1. Y2IrGa (P21/m): r2SCAN phonon-limited resistivity along the most conductive direction at 300 K 58.90 μΩ·cm
2. YMgIn (P-62m): PBEsol phonon-limited resistivity along the most conductive direction at 300 K 22.77 μΩ·cm, ratio of the resistivity along the least conductive direction to that along the most conductive 2.83, Ziman resistivity ρe-ph at T = 77 K 7.19 μΩ·cm, temperature coefficient of the phonon-limited resistivity at 300 K 0.353 % per K, electron mean free time in the Drude model at 300 K 44.0 fs, plasma frequency (PBEsol) 1.67 eV
3. BaCu2Ge (Pmmn): PBEsol phonon-limited resistivity along the most conductive direction at 300 K 20.01 μΩ·cm, ratio of the resistivity along the least conductive direction to that along the most conductive 4.47, Ziman resistivity ρe-ph at T = 77 K 6.67 μΩ·cm, temperature coefficient of the phonon-limited resistivity at 300 K 0.347 % per K, electron mean free time in the Drude model at 300 K 15.6 fs, plasma frequency (PBEsol) 3.06 eV
4. Zr5Al2C3 (R-3m): r2SCAN phonon-limited resistivity along the most conductive direction at 300 K 21.23 μΩ·cm
5. Ni (Fm-3m): PBEsol phonon-limited resistivity along the most conductive direction at 300 K 1.68 μΩ·cm, average phonon-limited current spin polarization 74 %, magnitude of the mean phonon-limited current spin polarization 74 %, max. current spin polarization P_max over all directions (e–ph scattering only) 74 %
6. Pd5Se2 (C2/c): PBEsol phonon-limited resistivity along the most conductive direction at 300 K 91.10 μΩ·cm, ratio of the resistivity along the least conductive direction to that along the most conductive 1.14, Ziman resistivity ρe-ph at T = 77 K 19.79 μΩ·cm, temperature coefficient of the phonon-limited resistivity at 300 K 0.346 % per K, electron mean free time in the Drude model at 300 K 7.2 fs, plasma frequency (PBEsol) 2.64 eV
7. KAg3In2 (Cmcm): PBEsol phonon-limited resistivity along the most conductive direction at 300 K 21.66 μΩ·cm, ratio of the resistivity along the least conductive direction to that along the most conductive 7.63, Ziman resistivity ρe-ph at T = 77 K 9.31 μΩ·cm, temperature coefficient of the phonon-limited resistivity at 300 K 0.340 % per K, electron mean free time in the Drude model at 300 K 10.8 fs, plasma frequency (PBEsol) 3.34 eV
8. Sc4TiN5 (I4/mmm): r2SCAN phonon-limited resistivity along the most conductive direction at 300 K 25.42 μΩ·cm
9. Na2Au3Sn5 (Cmc21): r2SCAN phonon-limited resistivity along the most conductive direction at 300 K 33.40 μΩ·cm
10. Ca4Ni2RuC5 (C2), spin-orbit: if heavy: r2SCAN phonon-limited resistivity along the most conductive direction at 300 K 31.76 μΩ·cm, ratio of the resistivity along the least conductive direction to that along the most conductive 86.26, phonon contribution to the resistivity at 77 K from Ziman's formula with the r2SCAN functional and any spin-orbit coupling (SOC) correction 12.05 μΩ·cm, r2SCAN phonon-limited temperature coefficient of resistivity α at 300 K with any correction for spin-orbit coupling 0.397 % per K, τ_Drude (300 K, r2SCAN, SOC-corrected where applicable) 17.5 fs, plasma frequency (r2SCAN, with any SOC correction) 1.83 eV
11. La2Ni4CuB4 (C2/m): r2SCAN phonon-limited resistivity along the most conductive direction at 300 K 75.14 μΩ·cm
12. BaCu3Ga2 (Cmcm): r2SCAN phonon-limited resistivity along the most conductive direction at 300 K 36.66 μΩ·cm
13. ordered Zr0.25Ti0.75N (Cmmm): r2SCAN phonon-limited resistivity along the most conductive direction at 300 K 20.20 μΩ·cm
14. La3Pt4 (R-3): r2SCAN phonon-limited resistivity along the most conductive direction at 300 K 51.09 μΩ·cm
15. Zr2SiAs3 (P-4m2): r2SCAN phonon-limited resistivity along the most conductive direction at 300 K 22.29 μΩ·cm
16. Li5Cd7 (C2/m): r2SCAN phonon-limited resistivity along the most conductive direction at 300 K 11.87 μΩ·cm
17. Hf6CN5 (C2/m): r2SCAN phonon-limited resistivity along the most conductive direction at 300 K 14.79 μΩ·cm
18. ScZr2Te4 (C2/m): PBEsol phonon-limited resistivity along the most conductive direction at 300 K 92.86 μΩ·cm, ratio of the resistivity along the least conductive direction to that along the most conductive 2.77, Ziman resistivity ρe-ph at T = 77 K 26.51 μΩ·cm, temperature coefficient of the phonon-limited resistivity at 300 K 0.345 % per K, electron mean free time in the Drude model at 300 K 6.6 fs, plasma frequency (PBEsol) 2.44 eV
19. La2Al17 (R-3m): r2SCAN phonon-limited resistivity along the most conductive direction at 300 K 24.33 μΩ·cm
20. TmZr5 (P-62m): r2SCAN phonon-limited resistivity along the most conductive direction at 300 K 45.46 μΩ·cm
21. D03 Fe3Si: PBEsol phonon-limited resistivity along the most conductive direction at 300 K 25.52 μΩ·cm, average phonon-limited current spin polarization 11 %, magnitude of the mean phonon-limited current spin polarization 11 %, max. current spin polarization P_max over all directions (e–ph scattering only) 11 %
22. rock-salt ScSe (Fm-3m): r2SCAN phonon-limited resistivity along the most conductive direction at 300 K 55.80 μΩ·cm
23. Sc5S6 (C2/m): r2SCAN phonon-limited resistivity along the most conductive direction at 300 K 23.32 μΩ·cm
24. LiEr6S8 (Fm-3m): PBEsol phonon-limited resistivity along the most conductive direction at 300 K 19.96 μΩ·cm, ratio of the resistivity along the least conductive direction to that along the most conductive 1.00, Ziman resistivity ρe-ph at T = 77 K 3.14 μΩ·cm, temperature coefficient of the phonon-limited resistivity at 300 K 0.368 % per K, electron mean free time in the Drude model at 300 K 12.9 fs, plasma frequency (PBEsol) 4.36 eV
25. CaGaGe (P3m1): r2SCAN phonon-limited resistivity along the most conductive direction at 300 K 77.56 μΩ·cm
26. HoPt (Cmcm): PBEsol phonon-limited resistivity along the most conductive direction at 300 K 9.83 μΩ·cm, ratio of the resistivity along the least conductive direction to that along the most conductive 2.31, Ziman resistivity ρe-ph at T = 77 K 2.86 μΩ·cm, temperature coefficient of the phonon-limited resistivity at 300 K 0.343 % per K, electron mean free time in the Drude model at 300 K 13.3 fs, plasma frequency (PBEsol) 5.22 eV
27. Zr6C5 (C2/m): r2SCAN phonon-limited resistivity along the most conductive direction at 300 K 17.58 μΩ·cm
28. Sc3SiSe2 (C2/c): PBEsol phonon-limited resistivity along the most conductive direction at 300 K 18.58 μΩ·cm, ratio of the resistivity along the least conductive direction to that along the most conductive 1.19, Ziman resistivity ρe-ph at T = 77 K 2.25 μΩ·cm, temperature coefficient of the phonon-limited resistivity at 300 K 0.387 % per K, electron mean free time in the Drude model at 300 K 16.9 fs, plasma frequency (PBEsol) 3.82 eV
29. LiCu2Si (Fm-3m): PBEsol phonon-limited resistivity along the most conductive direction at 300 K 5.23 μΩ·cm, ratio of the resistivity along the least conductive direction to that along the most conductive 1.00, Ziman resistivity ρe-ph at T = 77 K 0.74 μΩ·cm, temperature coefficient of the phonon-limited resistivity at 300 K 0.381 % per K, electron mean free time in the Drude model at 300 K 15.8 fs, plasma frequency (PBEsol) 7.70 eV
30. CaPdGa (Pnma): r2SCAN phonon-limited resistivity along the most conductive direction at 300 K 25.12 μΩ·cm
31. Sn2Te3 (P-3m1): PBEsol phonon-limited resistivity along the most conductive direction at 300 K 28.77 μΩ·cm, ratio of the resistivity along the least conductive direction to that along the most conductive 1.43, Ziman resistivity ρe-ph at T = 77 K 8.09 μΩ·cm, temperature coefficient of the phonon-limited resistivity at 300 K 0.340 % per K, electron mean free time in the Drude model at 300 K 7.2 fs, plasma frequency (PBEsol) 4.33 eV
32. monoclinic Nb6C5: r2SCAN phonon-limited resistivity along the most conductive direction at 300 K 28.73 μΩ·cm